Crystal & Theory & Remark & Forward energy barrier measured from the nearest reactant-side minimum along the reaction path [eV] & Reverse activation barrier from the local minimum immediately after the transition state [eV] \\
\hline
c-[C(CHCH2)CHCHCHCH]* + O* → c-[C(CHCH)CHCHCHCH]* + OH* on Ru(0001) & non-spin-polarized r²SCAN+rVV10//rev-vdW-DF2 in VASP & the same calculation in rev-vdW-DF2 missed its lab check; these minima needn't be the lowest & 1.555 & 0.989 \\